{"compound": "NbRb2O3F", "space_group": "I4mm, No. 107", "system": "(100) facet, 6.0 Å film", "method": "HSE", "surface energy [J m-2]": 0.63}
{"compound": "B19 PdTi", "space_group": "Pmma, No. 51", "system": "substitutional Co impurity at the Pd site, 25% Co", "method": "r2SCAN+SOC", "density of states N(E) averaged over approximately E_F ± 0.4 eV [states/eV per atom]": 1.050}
{"compound": "RbNiBr3", "space_group": "P63/mmc", "system": "(10-10) surface, 18.8 Å film", "method": "HISS", "remark": "not the ground state", "IP [eV]": 6.67}
{"compound": "Au3Mg2Ca3", "space_group": "P6_3/mcm, No. 193", "system": "neutral Au monovacancy, 32-atom cell, from the pure elements", "method": "r2SCAN+SOC", "remark": "doubtful: it includes the strain energy of another functional's geometry", "formation enthalpy [eV]": 1.76}
{"compound": "MgCdSSe", "space_group": "Pm", "system": "(010) surface, 6.2 Å film", "method": "LDA", "computed bandgap energy [eV]": 2.06}
{"compound": "Ir4YSr", "space_group": "F-43m, No. 216", "method": "vdW-DF3-opt1", "density of states N(E) averaged over approximately E_F ± 0.4 eV [states/eV per atom]": 0.777}
{"compound": "NiRh5", "space_group": "P4/mmm, No. 123", "method": "BEEF-vdW", "density of states N(E) averaged over approximately E_F ± 0.2 eV [states/eV per atom]": 1.514}
{"compound": "PtY2Si", "space_group": "Amm2, No. 38", "system": "neutral Pt monovacancy, 24-atom cell, from the pure elements", "method": "AM05", "remark": "doubtful: it includes the strain energy of another functional's geometry", "formation enthalpy [eV]": 2.75}
{"compound": "Sn2Ag3Cu3Sb2", "space_group": "Pm, No. 6", "method": "r²SCAN", "remark": "doubtful", "density of states N(E) averaged over approximately E_F ± 0.4 eV [states/eV per atom]": 0.373}
{"compound": "Ni3InN", "space_group": "Pm-3m", "system": "P substituting for N, 25% P", "method": "r2SCAN+rVV10", "density of states N(E) averaged over approximately E_F ± 0.4 eV [states/eV per atom]": 0.411}
{"compound": "Heusler Co2MnGa", "space_group": "Fm-3m", "method": "rev-vdW-DF2", "density of states N(E) averaged over approximately E_F ± 0.4 eV [states/eV per atom]": 0.705, "spin polarization around the Fermi energy [%]": 61.85, "highest spin moment of any atom [μB]": 2.630, "experiment": "ordered moment 3 μB (L21, for Mn)"}
{"compound": "Ni5Ge", "space_group": "C2/m, No. 12", "system": "(100) facet, 3.7 Å film", "method": "r²SCAN", "mean nearest-neighbour (NN) spacing [Å]": 2.337, "distance between the top and bottom atomic planes of the slab [Å]": 2.282, "minimum distance between any two atoms [Å]": 2.282}
{"compound": "ordered Cs0.4Li0.6At", "space_group": "C2/m, No. 12", "method": "HSE", "computed bandgap energy [eV]": 3.71}
{"compound": "CrLi5Cl8", "space_group": "Cmmm, No. 65", "system": "neutral Li monovacancy (site 2 of 2), 28-atom cell", "method": "mBJ", "total magnetic moment per cell [μB]": 5, "highest spin moment of any atom [μB]": 2.430}
{"compound": "Sn2NiLa6", "space_group": "Fm-3m, No. 225", "method": "r²SCAN", "E_f [eV atom⁻¹]": -0.52}
{"compound": "AlZn2AgLa4", "space_group": "R-3m, No. 166", "system": "substitutional Ga impurity at the Al site, 1 in 4", "method": "SOGGA", "remark": "doubtful: it includes the strain energy of another functional's geometry", "substitutional energy [eV]": -0.51}